{"formula": "ordered PbZr₀.₅Ti₀.₅O₃", "sg": "Amm2", "xc": "DFT-PBE", "remark": "doubtful: it includes the strain energy of another functional's geometry", "formation enthalpy [eV atom⁻¹]": -2.4}
{"formula": "ordered Hf₀.₅Zr₀.₅NbO₄", "sg": "Pmm2", "xc": "DFT-PBEsol", "density ρ [g/cm3]": 7.602, "mean nearest-neighbour distance [Å]": 2.048, "lattice parameter a [Å]": 3.553, "unit-cell parameter b [Å]": 7.085, "length of lattice vector c [Å]": 5.063, "Nb-site bond length averaged over the 4 nearest neighbours [Å]": 2.042}
{"formula": "indium metal", "sg": "I4₁/amd", "xc": "DFT-PBE", "electronic DOS in a window of about ±0.2 eV centered on the Fermi energy [states/eV per atom]": 0.568, "average band velocity magnitude at EF [10⁵ m/s]": 12.42}
{"formula": "PdFeCo3Ni3", "sg": "P4mm", "xc": "DFT-PBE", "calculated energy band gap [eV]": 0.0}